Simulation summary

Formula  System  Theory  Result
TS(Mo(C$_6$H$_6$)(CO)$_2$ + CH$_3$CH$_2$I → Mo(C$_2$H$_5$)(C$_6$H$_6$)I(CO)$_2$, gas-phase oxidative addition)  on the singlet surface  ωB97X-D3(BJ)  C-I distance (breaking bond) 2.51 Å; C-I Mayer bond order (breaking bond) 0.59; Mo-C distance (forming bond) 2.82 Å; Mo-C Mayer bond order (forming bond) 0.30; Mo-I distance (forming bond) 2.80 Å; Mo-I Mayer bond order (forming bond) 0.62
the reactant complex of the gas-phase oxidative addition IrCp + CH3CH2I → Ir(C2H5)CpI  triplet  ωB97X-D3(BJ)  C-I distance (bond that the reaction breaks) 2.14 Å; C-I Mayer bond order (bond that the reaction breaks) 0.97; Ir-C distance (bond that the reaction forms) 3.73 Å; Ir-C Mayer bond order (bond that the reaction forms) 0.03; Ir-I distance (bond that the reaction forms) 2.54 Å; Ir-I Mayer bond order (bond that the reaction forms) 0.73